{"formula": "Ni4Ti3Zn2", "sg": "#164", "xc": "DFT-r2SCAN", "ρλ along the worst axis [×10⁻¹⁶ Ω m²]": 20.1}
{"formula": "Au5Pd5Zn2", "sg": "#12", "xc": "DFT-r2SCAN", "Pd 4d PDOS at EF (states/eV/Pd atom)": 0.27, "Au 5d PDOS at EF (states/eV/Au atom)": 0.11, "Zn 3d PDOS at EF (states/eV/Zn atom)": 0.005}